First-principles data

Q: What does r2SCAN meta-GGA give for Ag at the Σ3 (112)[1$\bar{1}$0] symmetric tilt grain boundary (coherent twin) in bcc Mo (1.37 solute atoms per nm²) (remark: this method missed its lab check)?
A: The segregation energy at the most favorable segregation site, referenced to the lowest-energy bulk Mo site (negative means segregation is favorable) is -0.39 eV.

Q: What does HSE06 on r²SCAN geometries give for an O atom (bonded to 4 In; 3.85 Å from the defect) at interstitial H (charge -1; as a hydroxyl; nearest metals In at 2.5 Å, In at 2.5 Å, In at 2.6 Å, In at 2.8 Å and In at 2.8 Å) in In$_{2}$O$_{3}$ in the amorphous state (remark: such values missed their lab check; a learned potential made the glass; it may ionize in a larger cell; metals trap two of the electrons, and in HSE06 such forms are almost never as stable as charge +1; includes a lasting rearrangement of the glass)?
A: The NQCC C_Q for ¹⁷O is 2.74 MHz.

Q: What does PBEsol on HSE06 geometries give for interstitial oxygen (O$_\text{i}$) in InGaZnO$_{4}$ (#10) (Ga and Zn ordered in rows, charge -1, spin 1/2, about Cs symmetry, nucleus: Ga with 5 O at 1.82 to 2.09 Å, 3.35 Å from the atom with the most spin) (remark: this charge is never the stable one; the state is in doubt; the isotropic part lacks core polarization)?
A: The A$_{iso}$(⁶⁹Ga) is -46.5 MHz and the ⁶⁹Ga anisotropic hyperfine parameter b (A∥ = a + 2b) is 2.92 MHz.

Q: What does RPBE give for Al$_{2}$O$_{3}$ (#167) (corundum-type structure, in shear on (0001) along [2-1-10], other stresses relaxed)?
A: The Cauchy shear stress at 17.5% shear strain is 14.1 GPa, the Cauchy shear stress at 17.9% shear strain is 13.7 GPa, the Cauchy shear stress at 18.4% shear strain is 13.3 GPa and the Cauchy shear stress at 19.2% shear strain is -0.67 GPa.

Task: estimate the r²SCAN+rVV10//rev-vdW-DF2 result for the elementary step SiClF* + * → SiF* + Cl* on Mo$_{3}$Si(110) with Si termination (remark: the same calculation in rev-vdW-DF2 missed its lab check).
Answer: intrinsic activation energy of the surface step, from the adsorbed reactant 0.46 eV

Q: What does r2SCAN meta-GGA give for flat, uncovered (100) face of RuAl in the CsCl structure, ending in a layer of Ru atoms (primitive surface cell) (remark: not checked against measurements)?
A: The share of reflected electrons that change band is 0.04.

Task: estimate the r²SCAN + Landauer transport result for the bcc W(110) / 1 atomic plane of bcc Mo(110) / bcc W(110) junction (listed from the bottom up, strained by up to 0.4%, close-packed rows parallel) (remark: this method missed its lab check on sharp joins of pure metals; an idealized interface).
Answer: areal resistance 0.0991 fΩ m², mean probability of electron backscattering at the interface 7.42 % and area-normalised Landauer conductance, G/A 0.7481 ×10¹⁵ S/m²

Task: estimate the r2SCAN meta-GGA result for an O atom (neighbours Ga at 1.79 Å (which has 3 O), Zn at 1.91 Å (4 O), Zn at 2.07 Å (4 O); 1.72 Å from the defect) at an O vacancy holding one H (charge 0; as H on metal; the missing O was bonded to 2 Ga and 1 Zn; nearest metals Zn at 1.6 Å, Ga at 1.9 Å, Ga at 2.2 Å, Zn at 3.3 Å and Zn at 3.6 Å) in Ga-Zn-O in the amorphous phase (Ga:Zn at. ratio 2:1) (remark: not checked against measurements; a learned potential made the glass; this form is never the stable one in HSE06).
Answer: isotropic component of the ¹⁷O hyperfine tensor -30.4 MHz, ¹⁷O hyperfine principal value (smallest in magnitude) -10.9 MHz, ¹⁷O hyperfine tensor eigenvalue of second-largest magnitude -11.1 MHz and oxygen-17 principal hyperfine parameter A of largest magnitude -69.3 MHz

Q: What does ωB97M-V without VV10//ωB97X-D3(BJ) give for gaseous SrS (name: strontium monosulfide) (remark: not checked against measurements)?
A: The average static electronic dipole polarizability is 13.5 Å^3.

Task: estimate the HISS result for missing O atom with 2 H atoms added, near the boundary of amorphous Al$_{2}$O$_{3}$ on amorphous In$_{3}$GaZn$_{2}$O$_{8}$ (0.4 Å into the amorphous Al2O3 from interface 2) (remark: one site in one model; a nearby site is lower; a lower state of another sort isn't counted; includes a wider rearrangement of the stack; a lower structure may be missing; the passivant doesn't stay bonded at the defect; the defect moves or rebonds away from this site; its depth differs with its charge; not checked against measurements).
Answer: binding energy of 2 H relative to free atoms (positive = bound), with the Fermi level at the valence band maximum of amorphous In$_{3}$GaZn$_{2}$O$_{8}$ 9.89 eV and binding energy against dissociation into 2 free H atoms (positive = bound), at E$_{F}$ = E$_{V}$ + E$_{g}$/2 of amorphous In$_{3}$GaZn$_{2}$O$_{8}$ 6.71 eV

Task: estimate the HSE06 (relaxed in HSE06) + transition-state theory with r²SCAN prefactors result for O-site vacancy in 1:2 In:Ga amorphous oxide (cation atomic ratio) (180-atom sample no. 2) (remark: a learned potential made the glass; not checked against measurements; corrected for the glass's own relaxation).
Answer: log10 D (cm²/s) at 100 °C, E$_{F}$ at the CBM, with trapping in charge state 0 -23.8, log10 D (cm²/s) at 200 °C, E$_{F}$ at the CBM, with trapping in charge state 0 -19.1, log10 D (cm²/s) at 300 °C, E$_{F}$ at the CBM, with trapping in charge state 0 -16.0 and log10 D (cm²/s) at 400 °C, E$_{F}$ at the CBM, with trapping in charge state 0 -13.7

Q: What does transition-state theory on HSE06-D3(BJ)//r²SCAN+rVV10 give for Ge2H6 adsorbed on (2×1)-reconstructed Si$_{0.5}$Ge$_{0.5}$(100) with each dimer atom capped by one H (1.22 nm² cell) (remark: not checked against measurements; one random arrangement of the alloy)?
A: The log10 of the rate constant for non-dissociative desorption in s⁻¹ at 150 °C is 10.4, the log10 of the rate constant for non-dissociative desorption in s⁻¹ at 250 °C is 11.4, the log10 of the rate constant for non-dissociative desorption in s⁻¹ at 350 °C is 12.1 and the log10 of the rate constant for non-dissociative desorption in s⁻¹ at 450 °C is 12.6.

Task: estimate the r²SCAN+rVV10 result for one Mn atom on free-standing monolayer h-BN with a six-atom hole (one ring) whose 6 rim atoms each carry one H (where it lands).
Answer: Q$_{B}$(Mn) 0.07 e, m$_{Hirshfeld}$(Mn) 5.03 Bohr magnetons, N↑ − N↓ 5 Bohr magnetons, nearest-neighbour Mn–H distance 3.44 angstrom, nearest-neighbour Mn–N distance 4.03 angstrom and nearest-neighbour Mn–B distance 4.06 angstrom

Task: estimate the scalar-relativistic PBE0 result for an isolated pair of neutral Al and In atoms (lowest electronic state found, classical scattering by the repulsive part of the potential, by centre-of-mass energy) (remark: not checked against measurements).
Answer: σ$_{MT}$(E = 100 eV) 3.79 Å², σ$_{MT}$(E = 300 eV) 2.31 Å², σ$_{MT}$(E = 1000 eV) 1.15 Å² and σ$_{MT}$(E = 3000 eV) 0.549 Å²

Task: estimate the rev-vdW-DF2//r²SCAN+rVV10 result for the reaction O-GaMe2* + O → O-GaMe(CH2)* + OH (hydrogen abstraction by a radical; following O-H* + GaMe3 → O-GaMe2* + CH4; the grafted Ga is bonded to one O and one OH of the surface) on α-cristobalite SiO2(101) with 4.9 single silanols per nm² (1.63 nm² cell) (remark: not checked against measurements; no other adsorption site was searched).
Answer: pre-reaction adsorption energy (negative = energetically favorable) -0.54 eV

Q: What does rev-vdW-DF2 give for adsorbed CH$_{2}$CHCCH on Co/Si-terminated CoSi$_{2}$(110) (remark: this method missed its lab check)?
A: The adsorption energy (negative values indicate binding) is -2.78 eV and the ΔE$_{f}$ [CH$_{4}$(g)/H$_{2}$(g) reference] is 4.12 eV.